Computed values

According to rev-vdW-DF2, Mo4S3Te4Se [Pm] has a volumetric mass density of 6.712 g/cc, an average nearest-neighbour interatomic distance of 2.529 Å, a lattice parameter along the a axis of 5.813 Å, a cell parameter along the b axis of 3.367 Å, a c lattice constant of 13.52 Å and a conventional-cell β of 91.11 degrees.
According to DFT (PBEsol), Sr2BiNbO6 [I4/m] has a volumetric mass density of 6.515 g/cc, an average nearest-neighbour interatomic distance of 2.137 Å, a lattice parameter along the a axis of 5.845 Å, a c lattice constant of 8.553 Å and an avg. distance from Sr to its 8 NNs of 2.758 Å.
According to DFT (PBEsol), tetragonal Li<sub>3</sub>Si<sub>2</sub> [P4/mbm] has a volumetric mass density of 1.674 g/cc, an average nearest-neighbour interatomic distance of 2.514 Å, a lattice parameter along the a axis of 7.304 Å, a c lattice constant of 2.863 Å and an avg. distance from Li to its 4 NNs of 2.699 Å.
At the DFT (PBE) level, triclinic Na<sub>4</sub>TaSb<sub>3</sub>O<sub>12</sub> [P-1] shows a volumetric mass density of 5.804 g/cc, an average nearest-neighbour interatomic distance of 2.068 Å, a lattice parameter along the a axis of 5.485 Å, a cell parameter along the b axis of 5.548 Å, a c lattice constant of 7.805 Å and an avg. distance from Ta to its 6 NNs of 1.994 Å.
According to DFT (PBE), InAl2GaSb4 [Pmm2] has a volumetric mass density of 4.766 g/cc, an average nearest-neighbour interatomic distance of 2.714 Å, a lattice parameter along the a axis of 4.474 Å, a cell parameter along the b axis of 8.961 Å, a c lattice constant of 6.306 Å and an avg. distance from Ga to its 4 NNs of 2.700 Å.
At the DFT (PBEsol) level, monoclinic HfSnSe<sub>4</sub> [C2] shows a volumetric mass density of 5.623 g/cc, an average nearest-neighbour interatomic distance of 2.523 Å and an avg. distance from Hf to its 4 NNs of 2.517 Å.
According to DFT (PBEsol), monoclinic Hf<sub>2</sub>ZrC<sub>3</sub> [P2/m] has a volumetric mass density of 10.82 g/cc, an average nearest-neighbour interatomic distance of 2.309 Å, a lattice parameter along the a axis of 5.668 Å, a cell parameter along the b axis of 3.272 Å, a c lattice constant of 8.013 Å and a conventional-cell β of 90.02 degrees.
According to DFT (PBEsol), orthorhombic Li<sub>4</sub>C<sub>2</sub>PN<sub>3</sub> [Amm2] has a volumetric mass density of 1.442 g/cc, an average nearest-neighbour interatomic distance of 1.607 Å, a lattice parameter along the a axis of 5.690 Å, a cell parameter along the b axis of 5.631 Å, a c lattice constant of 8.967 Å and a ⟨d<sub>NN</sub>⟩ for N of 1.234 Å.